{"formula": "τ-boride B6Co21Zr2", "xc": "DFT (r2SCAN)", "largest atomic moment [μB]": 2.13, "magnetisation [T]": 1.09, "size of the spin polarisation at Fermi level [%]": 63, "lead of parallel spins over the best other order [meV per magnetic atom]": 19}